Computed values

## AgGaSi2P4 in I-4
r2SCAN+rVV10 results
density: 3.83 g/cm³
energy above competing phases: -7 meV/atom
cohesive energy: 4.00 eV/atom